We ran GGA-PBEsol on trigonal ScGaAl$_2$N$_4$ [P3m1, no. 156] and found that its elastic constant C13 is 113.5 GPa, its elastic constant C33 is 298.7 GPa, its elastic constant C44 is 60.10 GPa, its Poisson's ratio (Hill average) is 0.308, its longitudinal speed of sound in a polycrystal is 8.415 km/s and its transverse speed of sound in a polycrystal is 4.434 km/s. When cubic SrLaAgAl [F$\bar{4}$3m, no. 216] is calculated with r2SCAN-L, the density of states within about 0.2 eV of the Fermi level is 0.758 states/eV per atom and the mean Fermi velocity is 3.834 10⁵ m/s.